Computed values

compound  case  functional  remark  reverse barrier [eV]
amorphous Al2O3 with no adsorbates or capping groups  etch step *AlBr + HBr(g) → *AlBr-Br + H (on 1 Br) (HBr splitting its H-Br bond; once the site has reacted with 1 HBr), site Al initially bonded to O (1.71 Å), O (1.79 Å), O (1.82 Å) and Br (2.27 Å), 1.11 nm² cell  r2SCAN+rVV10  not checked against measurements; a lower path may exist; one patch of a glass that a learned potential made; other bonds change too; the product isn't quite the equation's  0.71